First-principles data

Task: estimate the transition-state theory on RPBE with r2SCAN+rVV10's prefactor result for a single Pt adatom on the Au(111) surface (remark: the same calculation in r2SCAN+rVV10 missed its lab check on barriers).
Answer: Γ<sub>hop</sub> per path in the easiest direction at 25 °C 9.8e+09 s⁻¹, Γ<sub>hop</sub> per path in the easiest direction at 100 °C 2.9e+10 s⁻¹ and Γ<sub>hop</sub> per path in the easiest direction at 250 °C 1e+11 s⁻¹

Task: estimate the transition-state theory on PBEsol with r2SCAN+rVV10's prefactor result for an individual gold atom adsorbed on the (111) surface of platinum under an equibiaxial compressive strain of 1.5% (remark: not checked against measurements).
Answer: Γ<sub>hop</sub> per path in the easiest direction at 25 °C 1.2e+09 s⁻¹, Γ<sub>hop</sub> per path in the easiest direction at 100 °C 4.9e+09 s⁻¹, Γ<sub>hop</sub> per path in the easiest direction at 250 °C 2.5e+10 s⁻¹ and Γ<sub>hop</sub> per path in the easiest direction at 400 °C 6.1e+10 s⁻¹

Q: What does transition-state theory on r2SCAN+rVV10 give for one Ag adatom on the clean monoclinic ZrO<sub>2</sub>(-111) surface (remark: this method missed its lab check on barriers)?
A: The Γ<sub>hop</sub> per path in the easiest direction at 25 °C is 1.3e+07 s⁻¹, the Γ<sub>hop</sub> per path in the easiest direction at 100 °C is 1.6e+08 s⁻¹, the Γ<sub>hop</sub> per path in the easiest direction at 250 °C is 2.8e+09 s⁻¹ and the Γ<sub>hop</sub> per path in the easiest direction at 400 °C is 1.3e+10 s⁻¹.

Task: estimate the transition-state theory on rev-vdW-DF2 with r2SCAN+rVV10's prefactor result for a lone In adatom on an octahedrally coordinated (1T) ZrS<sub>2</sub> monolayer (remark: the same calculation in r2SCAN+rVV10 missed its lab check on barriers; only a scale, as the barrier is under 3 kT).
Answer: Γ<sub>hop</sub> per path in the easiest direction at 250 °C 1.2e+11 s⁻¹ and Γ<sub>hop</sub> per path in the easiest direction at 400 °C 2e+11 s⁻¹

Q: What does transition-state theory on RPBE give for an isolated Ta adatom on Al(111) under 3% biaxial tensile strain (remark: not checked against measurements; the prefactor is assumed, and may be tenfold off)?
A: The Γ<sub>hop</sub> per path in the easiest direction at 25 °C is 140000 s⁻¹, the Γ<sub>hop</sub> per path in the easiest direction at 100 °C is 5.9e+06 s⁻¹, the Γ<sub>hop</sub> per path in the easiest direction at 250 °C is 4.7e+08 s⁻¹ and the Γ<sub>hop</sub> per path in the easiest direction at 400 °C is 5.7e+09 s⁻¹.

Q: What does transition-state theory on r2SCAN+rVV10 with PBEsol's prefactor give for a single Co adatom on Ta(110) with Ti in a quarter of its top layer (remark: not checked against measurements; functionals disagree on its spin; the slab's magnetism may be an artefact; the added element's arrangement is assumed)?
A: The Γ<sub>hop</sub> per path in the easiest direction at 25 °C is 13000 s⁻¹, the Γ<sub>hop</sub> per path in the easiest direction at 100 °C is 550000 s⁻¹, the Γ<sub>hop</sub> per path in the easiest direction at 250 °C is 4.1e+07 s⁻¹ and the Γ<sub>hop</sub> per path in the easiest direction at 400 °C is 4.5e+08 s⁻¹.

Task: estimate the transition-state theory on r2SCAN+rVV10 with rev-vdW-DF2's prefactor result for a single B adatom on the adsorbate-free Ti-terminated TiN(111) face (remark: this method missed its lab check on barriers; the program warned about an electronic state; the slab's magnetism may be an artefact).
Answer: Γ<sub>hop</sub> per path in the easiest direction at 25 °C 0.80 s⁻¹, Γ<sub>hop</sub> per path in the easiest direction at 100 °C 350 s⁻¹, Γ<sub>hop</sub> per path in the easiest direction at 250 °C 370000 s⁻¹ and Γ<sub>hop</sub> per path in the easiest direction at 400 °C 1.8e+07 s⁻¹

Q: What does transition-state theory on PBEsol with r2SCAN+rVV10's prefactor give for a single V atom adsorbed on Mo(110) (remark: the same calculation in r2SCAN+rVV10 missed its lab check on barriers; functionals disagree on its spin)?
A: The Γ<sub>hop</sub> per path in the easiest direction at 25 °C is 360000 s⁻¹, the Γ<sub>hop</sub> per path in the easiest direction at 100 °C is 8.9e+06 s⁻¹, the Γ<sub>hop</sub> per path in the easiest direction at 250 °C is 3.5e+08 s⁻¹ and the Γ<sub>hop</sub> per path in the easiest direction at 400 °C is 2.7e+09 s⁻¹.

Task: estimate the transition-state theory on r2SCAN+rVV10 result for a single In adatom on monolayer MoTe2 (remark: this method missed its lab check on barriers).
Answer: Γ<sub>hop</sub> per path in the easiest direction at 25 °C 4.8e+09 s⁻¹, Γ<sub>hop</sub> per path in the easiest direction at 100 °C 1.6e+10 s⁻¹ and Γ<sub>hop</sub> per path in the easiest direction at 250 °C 5.9e+10 s⁻¹

Q: What does transition-state theory on PBEsol with r2SCAN+rVV10's prefactor give for an isolated Ga adatom on Cl-passivated Si(111) with one Cl per top-layer Si atom (remark: the same calculation in r2SCAN+rVV10 missed its lab check on barriers; only a scale, as the barrier is under 3 kT)?
A: The Γ<sub>hop</sub> per path in the easiest direction at 400 °C is 9.4e+10 s⁻¹.

Task: estimate the transition-state theory on RPBE with r2SCAN+rVV10's prefactor result for a single Zr adatom on the W(110) surface (remark: the same calculation in r2SCAN+rVV10 missed its lab check on barriers).
Answer: Γ<sub>hop</sub> per path in the easiest direction at 25 °C 130000 s⁻¹, Γ<sub>hop</sub> per path in the easiest direction at 100 °C 3.6e+06 s⁻¹, Γ<sub>hop</sub> per path in the easiest direction at 250 °C 1.6e+08 s⁻¹ and Γ<sub>hop</sub> per path in the easiest direction at 400 °C 1.3e+09 s⁻¹

Task: estimate the transition-state theory on r2SCAN+rVV10 with PBEsol's prefactor result for an isolated W adatom on Rh(111) under 1.5% biaxial tensile strain (remark: not checked against measurements; the slab's magnetism may be an artefact).
Answer: Γ<sub>hop</sub> per path in the easiest direction at 25 °C 30000 s⁻¹, Γ<sub>hop</sub> per path in the easiest direction at 100 °C 1.2e+06 s⁻¹, Γ<sub>hop</sub> per path in the easiest direction at 250 °C 8e+07 s⁻¹ and Γ<sub>hop</sub> per path in the easiest direction at 400 °C 8.2e+08 s⁻¹